Computed values

rev-vdW-DF2 run on Al(CH3) adsorbed on Al-terminated Al3Ti(110) precovered with 5.7 Al(CH3) per nm², 1.4 nm² cell (remark: the layer has a lower arrangement that the search missed; the search may have missed a lower arrangement of the layer) finished: net QTAIM charge on the adsorbate = 0.01 e, work function change upon adsorption, ΔΦ = -0.03 eV, highest harmonic wavenumber of the adsorbate = 3032 1/cm